Calculated properties

formula	space group	system	theory	result
ZnCdMgS₃	Cmc2₁	-	GGA-PBE	cell volume per atom 23 Å³ per atom
NiPtSi₂	Pmn2₁	(100) surface, 7.0-Å-thick slab	revPBE	calculated VBM–CBM gap 0.0 eV